Compound; Symmetry; System; Functional; Remark; Result
strontium hafnium zirconium oxide Sr2HfZrO6; C2/m, #12; neutral O self-interstitial, 30 atoms per supercell, pure elements as reference; DFT-PBEsol; -; formation energy 0.68 eV
yttrium scandium indium nitride Y2ScInN4; R3m, #160; (11-20) surface, 8.4 Å thick layer; DFT (LDA); -; CBM depth below vacuum 2.65 eV
cubic CdS; F-43m, #216; (110) surface, 8.3 Å thick layer; DFT-PBEsol; -; surface energy per unit area 0.42 J/m²
Ag2CuSn; Pmmn; (100) surface, 7.1 Å film; DFT-PBEsol; -; electronic density of states near the Fermi level (within about 0.2 eV) 0.335 states/eV per atom
rubidium lithium fluoride RbLiF2; C2/c, #15; (001) surface, 3.9 Å thick layer; PET-OMat-S (machine-learned potential); -; surface energy per unit area 0.36 J/m²
PdSn4 intermetallic; Ccce, #68; (001) surface, 13.1 Å thick layer; DFT-r2SCAN; -; calculated bandgap energy 0.00 eV
Ge3Si; P3m1, #156; (11-20) surface, slab thickness 11.9 Å, H-passivated; DFT-PBE; -; calculated smallest direct gap 1.093 eV
potassium sodium indium phosphide K2NaInP2; C2/c, #15; Pb substituting for In, 1 in every 4 substituted; PBEsol+D3; doubtful: it includes the strain energy of another functional's geometry; ΔE_sub 1.34 eV